Computed values

The (010) surface of SnGeS2 (space group Cm) (5.9 Å film) was studied in revPBE, where its VBM depth below vacuum equals 4.18 eV.
The (010) surface of Al2PAs (space group Cm) (7.9 Å film) was studied in DFT-r2SCAN, where its VBM depth below vacuum equals 5.84 eV.
the NaZnP(100) surface (space group P4/nmm) (t_film = 8.0 Å) was studied in PBE+D3, where its VBM depth below vacuum equals 3.36 eV.
Within DFT (LDA), the (11-20) surface of Cd2HgSeTe2 (space group P3m1) (9.0 Å film) is found to have a VBM depth below vacuum of 5.45 eV.
Within DFT-PBEsol, the MgZn2S3(010) surface (space group Cc) (t_film = 5.7 Å) is found to have a VBM depth below vacuum of 5.68 eV.
Within DFT-PBE, the (110) facet of orthorhombic tridymite (silica) (space group C222_1) (t_film = 13.2 Å) is found to have a VBM depth below vacuum of 6.49 eV. Experimentally, SiO2 (amorphous) has an ionisation energy of 9.4 eV.
Within DFT-HSE06, the (11-20) surface of MgCdTe2 (space group R3m) (7.0 Å film) is found to have a VBM depth below vacuum of 6.00 eV.
The (11-20) surface of Cd3Zn2S3Se2 (space group R3m) (6.1 Å film) was studied in DFT-PBEsol, where its VBM depth below vacuum equals 5.80 eV.